{"compound": "GeSb2Se2Te2", "space_group": "R3m, No. 160", "method": "LDA", "heat of formation [eV/atom]": -0.13}
{"compound": "TiPtSe2Te2", "space_group": "Cm", "system": "sheet, 1 layer", "method": "r²SCAN+D3(BJ)", "heat of formation [eV/atom]": -0.65}
{"compound": "ordered Sn0.125Ge0.125Si0.75O2", "space_group": "C2/m, No. 12", "method": "r²SCAN", "heat of formation [eV/atom]": -2.59}
{"compound": "δ-Ni3Sb", "method": "PET-OMat-S (machine-learned potential)", "heat of formation [eV/atom]": -0.13, "experiment": "formation enthalpy -75.3 kJ/mol (δ)"}